Simulation summary

- PtSn4/ZnO(0001) contact: r²SCAN interfacial energy 1.37 J m⁻²
- film of AlGaN2(010) on hexagonal Co(10-11): r2SCAN+rVV10 (remark: this method missed its lab check) out-of-plane static ε_r of the film 8.77